First-principles data

We ran DFT-r2SCAN on Ge8Se3Te5 (Cm) (-1.5% biaxial strain in the (001) plane) and found that its energy relative to the unstrained cell is 2.204 meV/atom and its mean in-plane stress, positive in tension is -0.820 GPa. When rhombohedral GeSb₂Te₄ (R-3m) (uniaxial strain ε = -0.75% along [1-100]) is calculated with MACE-MPA-0 (machine-learned potential), the energy relative to the unstrained cell is 0.152 meV/atom and the uniaxial stress, positive in tension is -0.216 GPa.